Calculated properties

Crystal, Case, Method, Remark, Result
"hydroxylated monoclinic HfO2(001), with 7.6 bridging OH per nm², then modified (OH replaced by Cl: 5.7 per nm²)", "recoil ejection of HfCl from the surface, kick along the outward normal to the group HfCl as a whole with ligands that it shared with its neighbours, which has 4 Hf-O, 1 Hf-Cl and 1 Cl-Hf bonds to the surface and whose Hf lies 2.52 Å below the highest atom, 1.06 nm² cell at 0 K", r2SCAN molecular dynamics, not checked against measurements, est. post-escape outward K.E. of HfCl2O (recoil energy 14.53 eV) 0.54 eV; est. post-escape outward K.E. of HfCl2O (recoil energy 16.27 eV) 2.46 eV; est. post-escape outward K.E. of HfCl2O (recoil energy 27.12 eV) 12.73 eV
alpha-cristobalite SiO2 (101) surface carrying 4.9 × 10¹⁴ single silanols/cm², "band of the bend of OH bonded to Si (mixed with the Si-O stretch of OH bonded to Si; motion of the slab's own bonds; the lower in wavenumber of 2 such; one mode per cell) at the reacting site before the step O-SiMe3* + MoO2Cl2 → O-MoO2Cl* + SiMe3Cl (earlier: SiMe3(NMe2) binds at O-H and loses NMe2 as HNMe2), 1.6 nm² cell", PBEsol, "not checked against measurements; rough, from few k-points", in-plane infrared intensity Ix + Iy per cell 44 km/mol